Calculated properties

Q: What does SevenNet-l3i5 (machine-learned potential) give for PtSr₂SO₆ [C2/m, no. 12]?
A: The Voigt–Reuss–Hill shear modulus is 32.47 GPa, the polycrystalline Young's modulus (Hill) is 84.84 GPa, the Poisson's ratio νH in the Hill approximation is 0.306, the speed of sound (longitudinal, polycrystalline) is 4.511 km/s, the transverse sound velocity vt of the polycrystalline aggregate is 2.384 km/s and the elastic Debye temperature θD is 325.5 K.

Task: estimate the r²SCAN result for YScGaN3 [Imm2].
Answer: E_form -1.35 eV per atom

Task: estimate the MS2 result for AlGa₃P₄ [Cm, no. 8] (+2% biaxial strain in the (010) plane, other dimensions held).
Answer: mh* (harmonic average over directions) 0.277 m_e

Task: estimate the LDA result for Al4Se3S [P3m1].
Answer: effective mass of electrons 0.76 m_e